ZnGa2 (P-3m1) by r2SCAN+rVV10 → mass density 6.82 g/cm³, crystal binding energy relative to isolated atoms 2.49 eV per atom, N(EF) 0.297 per eV per atom